| formula | method | remark | result |
|---|---|---|---|
| SrTiO3(100) deposited on SnO(001) | r2SCAN+rVV10 | - | work of separation 0.552 J m-2; minimum atom–atom distance between film and substrate 3.11 Å; interface dipole (ID) 0.863 eV |
| LaRhO3(001) deposited on BaMgF4(010) | r2SCAN+rVV10 | - | work of separation 1.06 J m-2; minimum atom–atom distance between film and substrate 2.49 Å; interface dipole (ID) -0.0673 eV |
| BeF2(10-11) deposited on BeTe(110) | r2SCAN+rVV10 | - | work of separation 0.407 J m-2; minimum atom–atom distance between film and substrate 1.61 Å; interface dipole (ID) -0.0208 eV |
| cubic ZnS(100) deposited on YCuS2(101), fit 2 | r2SCAN+rVV10 | - | work of separation 0.614 J m-2; minimum atom–atom distance between film and substrate 2.17 Å; interface dipole (ID) -0.0284 eV |
| Cs2GeF6(110) deposited on As2Se3(010) | r2SCAN+rVV10 | - | work of separation 0.203 J m-2; minimum atom–atom distance between film and substrate 2.99 Å; interface dipole (ID) -0.0679 eV |
| P6/mmm YCu5(0001) on F-43m CdS(111)A | r2SCAN+rVV10 | this method failed a lab check: work of separation | work of separation 1.89 J m-2 |
| ScSb(100) deposited on AlTaO4(010) | r2SCAN+rVV10 | this method failed a lab check: work of separation | work of separation 0.616 J m-2 |
| LaPd3(100) deposited on WC(10-10), fit 3 | r2SCAN+rVV10 | - | work of separation 4.14 J m-2; minimum atom–atom distance between film and substrate 2.23 Å; contact potential difference -0.526 eV |
| Pmc21 ScAlN2(110) [wurtzite (10-10)] on F-43m BeS(110) | r2SCAN+rVV10 | - | work of separation 2.28 J m-2; minimum atom–atom distance between film and substrate 1.66 Å; interface dipole (ID) -2.17 eV |
| AgMg(110) on Ti2N(111) | r2SCAN+rVV10 | - | work of separation 2.19 J m-2; min(W_sep, 2γ_metal) 2.18 J m-2; equilibrium contact angle 0 degrees; interfacial distance 2.20 Å |
| R-3m NaScO2(0001) on P63mc ZnO(0001)A, fit 2 | r2SCAN+rVV10 | - | work of separation 1.70 J m-2; minimum atom–atom distance between film and substrate 2.03 Å; interface dipole (ID) -3.57 eV |
| PbZrO3(011) deposited on Cu3AsS4(010) | r2SCAN+rVV10 | - | work of separation 0.533 J m-2; minimum atom–atom distance between film and substrate 1.95 Å; interface dipole (ID) 0.173 eV |